With MS0, we obtain for a (1 0 1)-oriented surface of tetragonal RhSn4 intermetallic [P4/nbm] (thickness t = 8.5 Å) (remark: doubtful: it includes the strain energy of another functional's geometry) a surface energy of 0.8 J/m2.
With PBEsol, we obtain for a (10-10)-oriented surface of hexagonal Cu3Sn2Bi intermetallic [P63/mmc] (thickness t = 10.9 Å) a surface energy of 0.7 J/m2.
Calculations on the (100) surface of LaSnSe [P4/nmm] (12.5 Å film) with r2SCAN yield a surface energy of 0.9 J/m2.
Calculations on a (1 0 0)-oriented surface of tetragonal BaAl2S4 (barium aluminum sulfide) [I422] (thickness t = 11.5 Å) with r2SCAN+D4 yield a surface energy of 0.4 J/m2.